Simulation summary

theta-Al2O3, Ga_i migration, path: the lowest for long-range travel along one line, charge +3 / HSE06 hybrid DFT (remark: not checked against measurements) / migration barrier Em 0.66 eV
MoN in Pnma, No. 62, Ga_i migration, a > c > b / RPBE on r2SCAN geometries (remark: not checked against measurements; the perfect host can distort, which makes this less sure) / activation energy for migration in the [010] direction 2.16 eV / activation energy for migration within the (100) plane 2.16 eV / migration barrier in all three dimensions 3.21 eV / highest saddle-point energy along the Ga diffusion path relative to bulk Ga 9.17 eV / ΔE (true interstitial − most stable form, on a host atom's site) 1.40 eV / migration barrier for purely interstitial diffusion, without occupying a host lattice site 1.81 eV
VN in P-6m2, No. 187, Si diffusion via vacancies, replacing nitrogen, with a nitrogen-site vacancy as its partner / optB86b-vdW on r2SCAN geometries (remark: not checked against measurements; a structure wasn't relaxed in its final electronic state; an upper bound; activation energies built on it missed their lab check) / activation energy for migration within the (001) plane 3.52 eV / upper bound on the migration barrier for three-dimensional diffusion 4.68 eV / E_saddle,max (solute hops) − E_min (solute–vacancy pair) 1.61 eV
diffusion of the substitutional P–V_Ni complex along the [1-10]-axis Σ3 (112) symmetric tilt grain boundary of NiAl (CsCl type) / r2SCAN meta-GGA (remark: not checked against measurements; a path might leave an antisite behind; may depend on the cell's width; a lower path may exist) / energy barrier to migration along [1-10] 2.77 eV / migration barrier along the easiest direction, referenced to bulk 0.78 eV / migration barrier in the easiest direction minus the bulk's, plus the segregation energy -0.44 eV
rhombohedral perovskite LaAlO3, Fe_i migration, path: the lowest for long-range travel along one line, charge +3 / r2SCAN meta-GGA (remark: not checked against measurements) / migration barrier Em 2.28 eV
W in Pm-3n, Ni migration by the vacancy mechanism, on W's site, paired with a vacancy of W / optB86b-vdW on r2SCAN geometries (remark: not checked against measurements) / activation energy for migration within the (001) plane 2.79 eV / upper bound on the migration barrier for three-dimensional diffusion 2.81 eV / E_saddle,max (solute hops) − E_min (solute–vacancy pair) 2.70 eV / impurity–vacancy binding energy (positive if attractive) 0.11 eV
Ta2AlC in P63/mmc, Mo migration by the vacancy mechanism, on Al's site, paired with a vacancy of Al / PBEsol on r2SCAN geometries (remark: not checked against measurements; activation energies built on it missed their lab check) / activation energy for migration within the (001) plane 1.29 eV / E_saddle,max (solute hops) − E_min (solute–vacancy pair) 1.29 eV
zircon-type ZrSiO4, Hf_i migration, path: the lowest for long-range travel along one line, charge +4 / HSE06 hybrid DFT (remark: not checked against measurements) / migration barrier Em 1.08 eV / pressure derivative of the migration barrier, dE_m/dP 3.1 Å³ / strain derivative of the migration barrier for biaxial strain in the (001) plane (tensile positive) -348 meV/% / strain sensitivity of the diffusion (migration) barrier, ∂Em/∂ε, uniaxial stress along [100], tension positive -166 meV/%